{"formula": "polar Pca2₁ orthorhombic Hf₀.₅Zr₀.₅O₂", "case": "(111) film, ε_xx = ε_yy = +3%, single SQS cell (Hf₁₆Zr₁₆O₆₄)", "xc": "r2SCAN+rVV10", "mean atomic charge of Hf from Bader analysis [e]": 2.74, "mean atomic charge of Zr from Bader analysis [e]": 2.69, "mean atomic charge of O from Bader analysis [e]": -1.36}